First-principles data

Q: What does HSE06 give for Ta substituting for Ti (site 2 of 3) in MgNi6Ti5 (space group #12) (1 in 10)?
A: The density of states within about 0.4 eV of the Fermi energy is 0.575 states/eV per atom.

Q: What does r²SCAN give for Cu2Pd3(110) surface (space group #123) (7.7 Å film)?
A: The workfunction is 5.0 eV.

Task: estimate the HSE06 result for H2Rb2Te(010) surface (space group #15) (11.8 Å film).
Answer: specific surface energy 0.2 J/m^2

Q: What does r²SCAN give for ZrTiV2N4 (space group R3m) (remark: doubtful: the cells may be in different spin or electronic states, so their differences needn't come from the stated change)?
A: The density of states within about 0.4 eV of the Fermi energy is 0.578 states/eV per atom.

Task: estimate the r²SCAN+D3(BJ) result for a two-dimensional structure of AsS2Sb2 (space group #12) (2 layers).
Answer: EA 3.6 eV

Q: What does r²SCAN give for Al3AsSb2(100) surface (space group #119) (4.3 Å film)?
A: The EA is 3.6 eV.

Task: estimate the BEEF-vdW result for Mo3W4(001) surface (space group #12) (15.6 Å film) (remark: doubtful: it includes the strain energy of another functional's geometry).
Answer: specific surface energy 3.9 J/m^2

Q: What does r²SCAN+SOC give for MoIr (space group P4/mmm)?
A: The density of states within about 0.2 eV of the Fermi energy is 0.489 states/eV per atom and the avg. Fermi velocity v_F is 7.405 10⁵ m/s.